PBEsol ΔSCF on r2SCAN+rVV10 geometries run on (0001) face of low quartz (α-SiO2), terminated by geminal silanols at 9.7 per nm², C atom (bonded to 3 H and Al; one of 2 alike) of intact adsorbed AlMe2Cl, adsorbed at an areal density of 0.70/nm² (remark: its lab check passed, but had no case like this) finished: core-level C 1s binding energy (from the vacuum level of the adsorbate-free surface, calibrated to one measured line) = 288.60 eV
PBEsol ΔSCF on r2SCAN+rVV10 geometries run on β-Si3N4 (0001) with surface densities of 6.0 nm⁻² for NH2 and 6.0 nm⁻² for NH, C atom (in CH5AlN; bonded to 3 H and Al) of the adsorbed product of the step N-AlMe2* + NH3 → N-AlMe(NH2)* + CH4 (earlier: AlMe3 monomer binds at N-H and loses Me as CH4), adsorbed at an areal density of 0.67/nm² (remark: its lab check passed, but had no case like this; the product may have lower forms) finished: core-level C 1s binding energy (from the vacuum level of the adsorbate-free surface, calibrated to one measured line) = 287.48 eV
HSE06 ΔSCF on r2SCAN+rVV10 geometries run on bare Si(100), with buckled dimers (p(2×2)), C atom (bonded to 2 H and O, and to Si of the surface) of intact adsorbed HCHO, coverage 0.85 per nm² finished: core-level C 1s binding energy (from the vacuum level of the adsorbate-free surface, calibrated to one measured line) = 290.17 eV
RPBE ΔSCF on r2SCAN+rVV10 geometries run on Rh(111) (clean surface), C atom (bonded to 2 H, C and S) of intact adsorbed EtSH, adsorbed at an areal density of 1.01/nm² (remark: its lab check passed, but had no case like this; at best metastable, as a reacted form is lower) finished: core-level C 1s binding energy (from the Fermi level, calibrated to one measured line) = 285.00 eV
PBEsol ΔSCF on r2SCAN+rVV10 geometries run on Mo(110) (clean surface), C atom (in CH3Ga; bonded to 3 H and Ga) of reacted GaMe3 (split into CH3Ga (on Mo) and 2 × CH3 (on Mo)), adsorbed at an areal density of 0.89/nm² (remark: its lab check passed, but had no case like this; other products may be lower) finished: core-level C 1s binding energy (from the Fermi level, calibrated to one measured line) = 283.72 eV
r2SCAN ΔSCF on r2SCAN+rVV10 geometries run on Ru(0001) (clean surface), C atom (in C2H5Zn; bonded to 3 H and C) of the adsorbed product of the step ZnEt2 → ZnEt* + Et*, adsorbed at an areal density of 0.99/nm² (remark: its lab check passed, but had no case like this; the product may have lower forms; a charge-transfer final state, so the main line may lie higher) finished: core-level C 1s binding energy (from the Fermi level, calibrated to one measured line) = 284.11 eV
PBEsol ΔSCF on r2SCAN+rVV10 geometries run on non-crystalline Al2O3 carrying 7.2 OH per nm² of surface, C atom (bonded to 2 H and 2 C; one of 2 alike) of intact adsorbed BuOH, adsorbed at an areal density of 0.90/nm² (remark: one small patch, and a learned potential made the glass; the surface is metastable, as it has a lower form) finished: core-level C 1s binding energy (from the vacuum level of the adsorbate-free surface, calibrated to one measured line) = 290.35 eV
r2SCAN ΔSCF on r2SCAN+rVV10 geometries run on monoclinic HfO2(-111) hydroxylated to 2.3 bridged and 2.3 terminal OH groups/nm², C atom (bonded to H and 2 C; one of 5 alike) of intact adsorbed benzaldehyde, adsorbed at an areal density of 0.76/nm² (remark: its lab check passed, but had no case like this) finished: core-level C 1s binding energy (from the vacuum level of the adsorbate-free surface, calibrated to one measured line) = 290.67 eV
PBEsol ΔSCF on r2SCAN+rVV10 geometries run on clean RuAl(110), C atom (bonded to H, 2 C and Ni, and to Ru of the surface; one of 2 alike) of intact adsorbed NiCp2, adsorbed at an areal density of 1.00/nm² (remark: its lab check passed, but had no case like this; partly dissociated, with a bond stretched by over 18%) finished: core-level C 1s binding energy (from the Fermi level, calibrated to one measured line) = 284.38 eV
PBEsol ΔSCF on r2SCAN+rVV10 geometries run on gaseous bis(ethylcyclopentadienyl)ruthenium (Ru(EtCp)2), C atom (bonded to H, 2 C and Ru; the higher in binding energy of 2 such; one of 4 alike), single molecule in vacuum (remark: its lab check passed, but lacked some of these elements) finished: core-level C 1s binding energy (from the vacuum level, calibrated to one measured line) = 289.99 eV, core-level C 1s binding-energy shift (relative to C bonded to 4 H in gaseous CH4) = -0.85 eV